Simulation summary

At the DFT-PBEsol level, the band of the umbrella of CH3 bonded to Si (3 modes per cell) at the reacting site before the step O-SiMe3* + GaMe3 → O-GaMe2* + SiMe4 (earlier: SiMe3(NMe2) binds at O-H and loses NMe2 as HNMe2) on α-cristobalite SiO2(101) with a single-silanol density of 4.9 nm⁻² (cell area 1.6 nm²) (remark: not checked against measurements) shows an infrared intensity I⊥ (per cell, field perpendicular to the surface plane) of 19 km/mol.